Simulation summary

MoSn2S5Se (Cm) by rev-vdW-DF2 => average volume per atom 22.3 Å³ per atom
O6Pb2ScTa (P4/mbm, tetragonal), ε_[100] = -2%, uniaxial by GGA-PBEsol => average volume per atom 13.2 Å³ per atom
O30W6Zr7 (P3, trigonal) by BLYP => average volume per atom 14.7 Å³ per atom
GaHf4S8 (F-43m, cubic) by GGA-PBEsol => average volume per atom 20.7 Å³ per atom